Calculated properties

With r²SCAN, we obtain for B20 OsSi(110) an E_surf of 2.41 J/m².
With r²SCAN, we obtain for LaNb2O6(010) (space group No. 51) an E_surf of 1.09 J/m².
Calculations on Cs2Sr4Te5(0001) (space group No. 164) with r2SCAN+rVV10 yield an E_surf of 0.10 J/m².
With r²SCAN, we obtain for the (110) surface of alpha-WB (space group I41/amd) an E_surf of 2.49 J/m².
Calculations on TbFeB4(041) (space group No. 55) with r²SCAN yield an E_surf of 2.23 J/m².
Calculations on the (0001) surface of Mo2Sb2O11 (space group R32) with r2SCAN+rVV10 yield an E_surf of 0.19 J/m².
Calculations on the (100) surface of Li3Al3Sb4 (space group P-42m) with r2SCAN+rVV10 yield an E_surf of 0.64 J/m².
With r²SCAN, we obtain for Hf3Ni2Si3(130) (space group No. 63) (non-spin-polarized) an E_surf of 2.10 J/m².
Calculations on the (001) surface of Y4Sb3O (space group C2/m) with r²SCAN (remark: perhaps lowered by a distortion) yield an E_surf of 0.37 J/m².
With r²SCAN, we obtain for Cu6SnWS8(110) (space group No. 115) an E_surf of 0.36 J/m².
Calculations on Sc2ZrTaReOs3(201) (space group No. 25) with r²SCAN yield an E_surf of 2.80 J/m².
With r²SCAN, we obtain for ZnUO4(010) (space group No. 13) an E_surf of 0.80 J/m².
Calculations on the (100) surface of HgIr2Se4 (space group Fd-3m) with r²SCAN (remark: may be polar) yield an E_surf of 0.80 J/m².
Calculations on the (001) surface of K3BiO (space group P21/m) with r2SCAN+rVV10 yield an E_surf of 0.25 J/m².
With r²SCAN, we obtain for LaSc4O6(013) (space group No. 63) an E_surf of 1.05 J/m².
Calculations on GeS2(100) (space group No. 217) with r2SCAN+rVV10 yield an E_surf of 0.36 J/m².
With r²SCAN, we obtain for the (100) surface of KB5C (space group P4mm) an E_surf of 2.50 J/m².
Calculations on the (310) surface of Pd16B3 (space group C2/c) with r²SCAN yield an E_surf of 1.59 J/m².
With r²SCAN, we obtain for Mo2ReIr2B3(0001) (space group No. 160) an E_surf of 2.02 J/m².
With r²SCAN, we obtain for the (100) surface of orthorhombic NaTaO3 (space group Pnma) an E_surf of 1.32 J/m².
With r2SCAN+U+rVV10, we obtain for Cu2V4O11(20-1) (space group No. 12) (remark: perhaps lowered by a distortion) an E_surf of 0.69 J/m².
Calculations on MoTc2B(023) (space group No. 63) with r²SCAN yield an E_surf of 3.27 J/m².
Calculations on CsOsO4(010) (space group No. 60) with r2SCAN+rVV10 yield an E_surf of 0.08 J/m².
With r²SCAN, we obtain for Sc2MnAl3(20-25) (space group No. 166) an E_surf of 1.67 J/m².